First-principles data

Within PET-MAD, in a cluster expansion on structures that the potential relaxed and DFT didn't, Ta3As2Te2 [R-3m] (pair: As Te) (remark: or higher) is found to have a disordering temperature from a cluster expansion fitted to a machine-learning potential of 4000 K and a complete disordering temperature (MLIP-based cluster expansion) of 4000 K.
Within r2SCAN+U, Fe2O3 [C2, No. 5] is found to have a μ0M of 0.26 T and an energy of the lowest non-ferromagnetic order relative to the ferromagnetic state of -250.4 meV per magnetic atom. When Fe2O3 (γ, cubic spinel structure, Fd-3m) is measured, the saturation magnetisation is 0.503 T (powder).
Cl5CsTl4 [Cmmm, No. 65] was studied in GGA-PBE, where its ρ_calc equals 5.46 g cm⁻³, its energy relative to competing phases equals 42 meV per atom and its cohesive energy Ec equals 2.79 eV atom⁻¹.
Within HSE, I2Mn2O [I4/mmm, No. 139] is found to have a cell volume per atom of 28 Å^3/atom.